According to r2SCAN, an O atom (bonded to 2 In and 1 Ga; 2.96 Å from the defect) at an O vacancy holding one H (charge +1; as H on metal; the missing O was bonded to 2 In and 1 Zn; nearest metals In at 2.1 Å, Zn at 2.5 Å, In at 2.6 Å, Zn at 2.9 Å and Zn at 3.7 Å) in InGaZnO4 in a low-density amorphous state at 4.75 g/cm³ (remark: not checked against measurements; a learned potential made the glass; without the cell's charged background, about 0.2 eV higher per unit of positive charge; with the core hole its sign may differ) has an initial-state O 1s core-level shift (CLS) from the mean O binding energy in the defect-free film of 1.01 eV and a defect-induced initial-state shift in the O 1s binding energy of the same atom of 0.55 eV.